DFT results

| formula | case | functional | remark | result |
|---|---|---|---|---|
| elementary step CHOH* → CH* + OH* over Al/Cu-terminated CuAl₂(101) (θ phase) | - | rev-vdW-DF2 | not checked against measurements | reaction energy relative to isolated adsorbed species, without coadsorbate interactions -1.36 eV |
| substitutional Mg at a lattice site 5.2 Å below the ferromagnetic Ni(100) surface | - | rev-vdW-DF2 | - | signed vertical distance of Mg above the clean slab's top atoms -5.16 Å; Δr(Mg) relative to the lattice site 0.03 Å; Mg–Ni nearest-neighbour distance 2.50 Å; Bader charge on Mg 1.50 e; change in the total magnetic moment of the slab -1.9 Bohr magnetons; maximum displacement of the host atoms 0.08 Å |
| non-crystalline In-Ga oxide of metal composition In:Ga = 1:2 | In atom (bonded to 7 O; 3.54 Å from the defect) at an O vacancy holding one H (charge -1; as H on metal; the missing O was bonded to 2 Ga; nearest metals Ga at 1.4 Å, Ga at 1.7 Å, Ga at 2.6 Å, In at 2.9 Å and In at 3.5 Å) | r²SCAN | such values missed their lab check, which had only other elements; a learned potential made the glass; metals trap two of the electrons, and in HSE06 such forms are almost never as stable as charge +1 | ¹¹⁵In NMR quadrupolar coupling parameter C_Q -74 MHz; EFG asymmetry parameter η 0.42 |
| alpha-quartz silica | S substituting for O paired with a H interstitial, charge 0, spin 1/2, about C1 symmetry, nucleus: H with 1 S at 2.21 Å, 3 O at 2.40 to 2.48 Å and 1 Si at 2.53 Å, part of the defect and with the most spin | r2SCAN on HSE06 geometries | this charge is never the stable one | isotropic hyperfine constant a of the ¹H nucleus 1294 MHz; ¹H anisotropic hyperfine constant b (A∥ = a + 2b) -3.77 MHz; Voronoi spin population of the atom 0.709 electrons |
| InGaZnO4 (R3m) with W on 4% of the Ga sites (4.9×10²⁰ cm⁻³) | crystal with Ga and Zn in separate layers, periodic array of neutral dopants, at the undoped r2SCAN lattice, site symmetry 3m | r²SCAN | not checked against measurements; another form is close in energy, and other methods may prefer it | mean lattice strain Δa/a on cell relaxation 0.195 %; stress-free strain along c 0.147 %; lattice strain perpendicular to the c axis upon cell relaxation 0.219 %; linear lattice strain per unit dopant concentration 3.97 Å³; calculated ΔEg from dopant-induced strain only -0.021 eV |
| amorphous Ga-Zn oxide (Ga:Zn = 1:2) | Zn atom (bonded to 4 O; 3.77 Å from the defect) at an O vacancy holding two H (charge 0; as two H on metals; the missing O was bonded to 4 Zn; nearest metals Zn at 1.6 Å, Zn at 1.8 Å, Zn at 2.3 Å, Zn at 2.6 Å and Zn at 3.4 Å) | r²SCAN | such values missed their lab check; a learned potential made the glass | ⁶⁷Zn quadrupolar coupling constant C_Q -25.0 MHz; EFG asymmetry parameter η 0.71 |
| bare a-HfO₂ | reacted HCl (split into Cl (on Hf) and H (on O)), adsorbate coverage of 0.84 per nm² | r2SCAN on r2SCAN+rVV10 geometries | one small patch, and a learned potential made the glass; other products may be lower | adsorbate-induced VL shift vs. the surface before adsorption 0.09 eV |
| decomposition of chemisorbed or physisorbed AlH₃F to surface-bound AlH₃ and F on Al/Ru-terminated RuAl(110) | - | rev-vdW-DF2 | this method missed its lab check; the top lies below the separated reactants or products | barrier height from the adsorbed reactant to the transition state 0.46 eV |